Calculated properties

compound, symmetry, method, minimum distance from O to its nearest neighbors [Å], longest O–X distance (X = first-shell neighbor) [Å]
HfZr₂O₆, C2, DFT (PBE), 1.960, 1.964